Calculated properties

| crystal | space group | theory | remark | energy relative to the composition-weighted average of AuAg6In2 and AuCu6In2 in their C2/m forms [meV per atom] |
|---|---|---|---|---|
| In2Ag2Cu4Au | C2/m | DFT-PBEsol | doubtful: the cell and its end members may not have kept one structure | 32.92 |